Simulation summary

Ga3PSe3 in Pmn2_1; r2SCAN+rVV10; magnetic moment: 0.00 μB/atom
barium magnesium antimonide BaMg2Sb2 in P-3m1, (10-12) slab; r2SCAN+rVV10; surface energy σ: 0.68 J m⁻²
LiSn2Te3 in P-3m1, spin-orbit: if heavy; Ziman's formula (on r2SCAN's electron-phonon coupling, with PBEsol's spin-orbit correction); temperature coefficient of the phonon-limited resistivity at room temperature (r2SCAN, with any spin-orbit correction): 0.341 % per K
CuHg2InS4 in I-42m, (101) surface; r2SCAN; surface energy σ: 0.34 J m⁻²
scandium iridium oxide Sc6Ir2O in Fm-3m; r2SCAN; magnetic moment: 0.00 μB/atom
beta-Gd2B4O9; r2SCAN (remark: the magnetic order is undecided); magnetic moment: 0.00 μB/atom
Mn-Pt compound MnPt2 in I4_1/amd, (112) slab; r2SCAN; WF: 4.72 eV
manganese chromium vanadium oxide MnCr3V4O16 in P2/m; r2SCAN+U; ρ: 4.01 g/cm^3; formation energy ΔEcp relative to the most competing phases: 10 meV/atom
manganese iron niobium oxide MnFe3Nb8O24 in P2; r2SCAN+U; rigidity modulus: 63 GPa; elastic modulus: 167 GPa
lanthanum zirconium oxide La2ZrO5 in Pnma, (210) slab; r2SCAN; ionization energy: 5.95 eV
ZnAlAsS in Pmn2_1; a fit to the RPA's screening (on r2SCAN's bands); screening parameter: 1.22 Å⁻¹
yttrium aluminum nitride YAl2N3 in Cmc2_1; Boltzmann equation in the hybrid HSE06; ratio of coherences' conductivity κC to total lattice thermal conductivity at room temperature (Boltzmann equation, HSE06): 1.30 %; highest-to-lowest directional ratio of lattice thermal conductivity κl at room temperature obtained by solving the BTE with HSE06: 1.37; smallest eigenvalue of κ_lat (HSE06, phonon BTE, T = 300 K): 16.09 W/(m K); mean relative phonon linewidth at room temperature (HSE06): 0.8 %; average κL at room temperature (HSE06, BTE): 18.79 W/(m K)